Simulation summary

rev-vdW-DF2 predicts that the reaction Si2H6* → 2 SiH3* on Si-terminated CoSi2(111) has a d(Si–Si) at the saddle point for the bond being cleaved of 2.57 angstrom, a modulus of the imaginary harmonic frequency of the transition structure on a rigid slab of 186 cm^-1, a Bader charge on the adsorbate in the transition state (net) of 0.07 e and a ZPVE correction to the forward barrier height of -0.02 eV. rev-vdW-DF2 gives the reaction SiCl2SiCl3* → SiCl3* + SiCl2* on Si-terminated hexagonal MoSi2(10-11) a d(Si–Si) at the saddle point for the bond being cleaved of 2.80 angstrom, a modulus of the imaginary harmonic frequency of the transition structure on a rigid slab of 93 cm^-1, a Bader charge on the adsorbate in the transition state (net) of -0.44 e and a ZPVE correction to the forward barrier height of -0.02 eV.